Computed values

Task: estimate the r²SCAN-D4//ωB97X-D3(BJ) result for the gas-phase ion-pair formation e⁻ + i-C3F7CN → CF3CF(CF2)CN⁺ + F⁻ + e⁻ (parent molecule: heptafluoroisobutyronitrile) (remark: not checked against measurements).
Answer: thermochemical threshold energy at 0 K 11.09 eV